Q: What does DFT-PBEsol give for GeSc2Se2Te2 in I-4m2 (-0.8% biaxial strain in the (001) plane)?
A: The out-of-plane strain ε_⊥ for the (001) orientation is 0.151 %.